Computed values

Crystal, System, Method, Remark, E_vac − E_CBM [eV]
TaReS4, free-standing 2D crystal, RPBE, -, 4.41
GaS (gallium monosulfide), free-standing 2D crystal, HSE06@PBE, -, 3.50
ordered GeS0.5Se0.5, free-standing 2D crystal, PBE, -, 3.35
PbBi2Te4, sheet, r2SCAN, -, 4.25
GeSb2Te4 (GST-124), free-standing 2D crystal, LDA, doubtful, 5.04
AuHO2, "sheet, +1.5% uniaxial strain along a shortest lattice vector, other dimensions held", PBE0@PBE, doubtful, 4.37
ordered Sn0.25Ge0.75Se, "free-standing 2D crystal, ε_biax = +1.6% in plane", PBE+SOC, doubtful, 3.40
ScSbSe3, free-standing 2D crystal, PBEsol+SOC, doubtful, 4.06
MoO3 (molybdic anhydride), "free-standing 2D crystal, ε_biax = +1.6% in plane", revPBE, -, 6.36
Sc2In2SeS3Te2, free-standing 2D crystal, HSE06, doubtful, 5.11
HfS2 (hafnium(IV) sulfide), "free-standing 2D crystal, uniaxially strained by -2% along a shortest lattice vector", HSEsol, -, 5.03
GeSb2Se2Te2, "free-standing 2D crystal, ε_biax = +2.4% in plane", LDA, doubtful, 5.87
ordered AlSe0.5S0.5, free-standing 2D crystal, PBE0@PBE, doubtful, 3.43
ordered SnS1.25Se0.75, free-standing 2D crystal, PW91, doubtful, 5.12
CoCl2 (cobaltous chloride), "free-standing 2D crystal, uniaxial strain of +0.5% in the sheet plane, transverse to the shortest primitive vector", r2SCAN, -, 5.42
InI (indium monoiodide), free-standing 2D crystal, r2SCAN, -, 2.52
BAs (boron monoarsenide), free-standing 2D crystal, RPBE, -, 4.07
MoTe2 (molybdenum(IV) telluride), "free-standing 2D crystal, ε_biax = +2.4% in plane", rSCAN, -, 4.29
WMoSe4, sheet, r2SCAN, -, 3.89
BiSbS3, "free-standing 2D crystal, in the unit cell of BiSbSe3", PBE, doubtful, 5.68
YCl3, sheet, LDA, -, 3.60
ordered Sn0.5Ge0.5S, "free-standing 2D crystal, in the unit cell of SnGeSe2", LDA, doubtful, 3.51
ZrPtS2Se2, free-standing 2D crystal, PBEsol, doubtful, 5.19
CdI2 (cadmium diiodide), free-standing 2D crystal, HSE06@PBE, -, 3.47